O6 Sn1 Sr2 Zr1 in I4/m, #87 was studied in LAK, where its calculated smallest direct gap equals 5.066 eV.

Within revTPSS, Cu1 O10 Sn4 Zn1 in Amm2, #38 is found to have a total magnetic moment per atom of 0.06 Bohr magnetons per atom.

Ge1 Sb4 Se4 in P-3m1, #164 was studied in DFT (LDA), where its incompressibility equals 50 GPa.

Within PET-MAD-S 1.6 (machine-learned potential), C1 Ge1 In1 Nb1 in R3m, #160 (remark: doubtful: it relaxed to a cell whose proportions differ from the given one's by over 8%) is found to have an incompressibility of 101 GPa.